First-principles data

Bi3PbS6 in No. 36 | r2SCAN+rVV10 | density 6.64 g/cm³ | energy above competing phases 139 meV/atom | cohesive energy 3.26 eV/atom | states at Fermi level 0.16 per eV per atom
Zr6C5O in No. 12 | DFT-r2SCAN | magnetic moment 0.0 μB/atom
Cs2RuO4 in Pnma | DFT-r2SCAN | magnetic moment 0.0 μB/atom
Si3As4 in I-42m, (101) surface | r2SCAN+rVV10 | surface energy 1.0 J/m2